Computed values

- B3N2P (#44): r2SCAN min. optical phonon freq. at Γ (imag. as negative) 385.0 1/cm